We ran r2SCAN+rVV10 on Cs4CdZnPb2 (C2/m) and found that its calculated widest gap near the Fermi level is 0.550 eV and its calculated gap between filled and empty levels is 0.550 eV.